Calculated properties

When NbW$_2$Ta [P2/m] is calculated with GGA-PBE, the density of states within about 0.2 eV of the Fermi energy is 0.740 states/eV per atom and the average v$_F$ is 5.443 10⁵ m/s.

We ran HSE06@PBE on SnSiO$_4$ [P2$_1$] (+5.4% shear strain between [100] and [010]) and found that its computed bandgap is 4.20 eV.